DFT results

formula & system & theory & remark & TS distance between the H and Ge atoms that become bonded [angstrom] & d(Si–H) at the TS (bond cleaved) [angstrom] & lower bound on the magnitude of the imaginary frequency at the transition state [cm⁻¹] \\
\hline
Ge-terminated Si(001)-(2×1), clean apart from the reaction site, with Ge as the top atomic layer & reaction SiHCl2* → SiCl2* + H* (decomposition of an adsorbed fragment; the group's H moves to a surface Ge atom that is two bonds from its site) at the two atoms of one dimer (Ge-SiHCl2 and Ge-H), 2.36 nm² cell & r2SCAN+rVV10 & a bare dimer is flat rather than buckled in some state; its electronic state is in doubt; the reference surface relaxed to a lower form & 1.66 & 2.08 & 672 \\